Simulation summary

1. AlMe2(OiPr) adsorbed on Ru(0001), with a quarter layer of O in hcp hollows (2×2), coverage 0.99 per nm², intact: rev-vdW-DF2 (remark: not checked against measurements; counts from the monomer, though the vapour can be largely dimers) electronic adsorption energy ΔE_ads, exothermic negative -2.15 eV
2. second intermediate in the aqueous cleavage of the Si-N bond of Si(NHSiH3)(OSiH3)(OH)-NHSiH3 (a cluster model of silicon oxynitride) by F⁻, 3 further explicit waters, etchant at 1 mol/L, associative path; at this point: adduct: B3LYP-D4/C-PCM Si(central)–N(leaving) bond length 2.017 Å, silicon–fluorine distance in the new bond 1.730 Å, angle subtended at the central atom by the added group and the leaving group 175 deg
3. orthorhombic NiSi in Pnma, B-for-Si substitution (B_Si): RPBE + defect scattering theory (remark: not checked against measurements) direction-averaged residual resistivity per atomic percent in the dilute limit 2.88 μΩ cm per at.%
4. wurtzite GaN, H–N defect pair (Hᵢ–Nᵢ), charge +1, spin 1/2, about C1 symmetry, nucleus: N with 1 N at 1.34 Å and 2 Ga at 1.91 to 1.92 Å, part of the defect and with the most spin: DD-PBE0 on HSE06 geometries a_iso(¹⁴N) 25.8 MHz, dipolar hyperfine coupling T of ¹⁴N (A∥ = A_iso + 2T) 33.8 MHz, C_Q(¹⁴N) -3.58 MHz, net unpaired spin inside the atomic Voronoi polyhedron 0.634 electrons
5. interstitial B at the (103)[010] symmetric tilt grain boundary in C11b WSi₂, Γ = 1/1.00 atoms/nm²: DFT (PBEsol) (remark: not checked against measurements) Rice-Wang strengthening energy per solute atom (positive = strengthening, negative = embrittling), solute in its most stable site on either fracture surface -1.56 eV
6. rearranged form of bare monoclinic HfO2(001), recoil ejection of Hf from the surface, single trajectory, Hf bonded to 5 O atoms of the slab and 0.92 Å lower than the highest atom, given 15.09 eV of kinetic energy along the outward normal, 1.06 nm² supercell, T = 0 K: r²SCAN molecular dynamics (remark: may be off, as the trajectory didn't conserve energy well) Hf restoring force (t = 14.41 fs) 5.34 eV/Å, Hf restoring force (t = 26.91 fs) 4.86 eV/Å, Hf restoring force (t = 43.64 fs) 3.36 eV/Å, Hf restoring force (t = 61.62 fs) 4.11 eV/Å, Hf restoring force (t = 79.62 fs) 4.69 eV/Å, Hf restoring force (t = 104.89 fs) 3.99 eV/Å
7. amorphous Ta2O5 with 4.7 OH per nm², reaction Ru(tmm)(CO)3 → Ru(tmm)(CO)2* + CO (Ru(tmm)(CO)3 = tricarbonyl(trimethylenemethane)ruthenium) at a full inhibitor layer of bis(dimethylamino)dimethylsilane (bound by SiMe2(NMe2)2 + H* → SiC4H12N* + C2H7N; 3.1 per nm²), 1.27 nm² cell: optB88-vdW//r²SCAN+rVV10 (remark: not checked against measurements; from a constrained structure, not a true saddle; one patch of a glass that a learned potential made; the slab has a lower form) E_TS − E(separated reactants) 3.80 eV, activation barrier from the adsorbed state 4.38 eV, E_TS(inhibited) − E_TS(uninhibited), each at its best site 3.26 eV
8. gaseous GaMe2(OEt)⁺, doublet, cation of: ethoxodimethylgallium: ωB97X-D3(BJ) centre-to-ligand Ga–C distance 1.925 Å, Ga-O internuclear distance 2.025 Å, carbon–gallium–carbon angle 154 deg, angle C-Ga-O 103 deg